{"formula": "O-site vacancy in the amorphous phase of InGaZnO4", "case": "N = 168 atoms, sample 5, EF − E_CBM = 0, with respect to ½O2", "xc": "DD-PBE0", "remark": "a learned potential made the glass; not checked against measurements", "E_form (q = 0, most stable site) [eV]": 2.81}
{"formula": "H_i in a-In-Zn-O (In:Zn = 1:5)", "case": "N = 150 atoms, sample 3, EF − E_CBM = 0, with respect to ½H2", "xc": "DD-PBE0", "remark": "a learned potential made the glass; not checked against measurements", "E_form (q = +1, most stable site) [eV]": -0.82, "energy of formation at the most favourable site (charge -1, only the hydride included at -1) [eV]": -0.10}